First-principles data

monoclinic ZrO₂, complex of C incorporated on the O sublattice and Sr incorporated on the Zr sublattice (C_O–Sr_Zr), charge +2, on the O site with 3 Zr at 2.05 to 2.16 Å | r²SCAN (remark: such values missed their lab check, which had only other elements) | initial-state Zr 3d binding-energy shift from the perfect crystal (one atom 3.4 Å from the defect's centre) 0.53 eV | initial-state Zr 3d binding-energy shift from the perfect crystal (one atom 3.9 Å from the defect's centre, the lower in value of 2 sorts there) -0.07 eV | initial-state Zr 3d binding-energy shift from the perfect crystal (one atom 3.9 Å from the defect's centre, the higher in value of 2 sorts there) 0.28 eV | initial-state Zr 3d binding-energy shift from the perfect crystal (one atom 4.0 Å from the defect's centre) 0.45 eV
HfZrO₄ [Pc], complex of Sc incorporated on the Hf sublattice and interstitial H (Sc_Hf–Hᵢ), polar orthorhombic phase, Hf and Zr in alternate (001) planes, charge 0 | r²SCAN (remark: such values missed their lab check, which had only other elements) | initial-state Zr 3d binding-energy shift from the perfect crystal (one atom 3.1 Å from the defect's centre) 0.05 eV | initial-state Hf 4f binding-energy shift from the perfect crystal (one atom 3.1 Å from the defect's centre) -0.07 eV | initial-state Hf 4f binding-energy shift from the perfect crystal (one atom 3.2 Å from the defect's centre) 0.09 eV